Calculated properties

- the reaction Mo(PF2)2(PF3)* → Mo(PF2)(PF3)* + PF2* on Mo(110): harmonic transition-state theory on RPBE//rev-vdW-DF2 (remark: a ligand is bound by another atom than usual; further bonds break past the saddle) log10 of the rate constant of the forward reaction in s⁻¹ at 200 °C 6.4, log10 of the rate constant of the forward reaction in s⁻¹ at 300 °C 7.5, log10 of the rate constant of the forward reaction in s⁻¹ at 400 °C 8.3